- V2OF7 (space group Pc, monoclinic): r2SCAN+U+rVV10 effective mass of holes at 5° to the a-axis 17 mₑ, m_h* (5° from c*) 30 mₑ
- Ba2Ni7F18 (barium nickel fluoride) (space group P-1, triclinic): r2SCAN+U conduction-band effective mass at 6° from the a axis 41 mₑ
- ScHfAu (space group P4mm): r²SCAN modulus of rigidity 48.5 GPa, E 127 GPa, Poisson's ratio σ 0.30, crystal density 11.3 g/cm³, modulus of hydrostatic compression 108 GPa, universal anisotropy index A^U 0.62
- Cr2Si2O7 (space group C2/m, monoclinic): HSE calculated band gap 4.65 eV